Computed values

HSE06 gives a N dopant on an O site adjacent to a Ta dopant on a Zr site in monoclinic O₂Zr (P2₁/c, #14) (charge -1, spin 1/2, on the O site with 4 Zr at a mean 2.21 Å, about C1 symmetry, nucleus: Zr with 6 O at 2.07 to 2.32 Å and 1 N at 2.19 Å, 3.26 Å from the atom with the most spin) (remark: hardly checked against measurements for such a metal; the isotropic part lacks core polarization) an axial ⁹¹Zr hyperfine coupling b (A∥ = a + 2b) of 2.07 MHz.
HSE06 gives La on Zr's site next to Sr on Hf's site in HfZrO4 (Pc) (polar orthorhombic phase, Hf and Zr in alternate (001) planes, charge 0, spin 1/2, about C1 symmetry, nucleus: Zr with 7 O at 2.11 to 2.19 Å, 2.14 Å from the atom with the most spin) (remark: the defect's images may have set the spin's place; the isotropic part lacks core polarization) an axial ⁹¹Zr hyperfine coupling b (A∥ = a + 2b) of 0.31 MHz.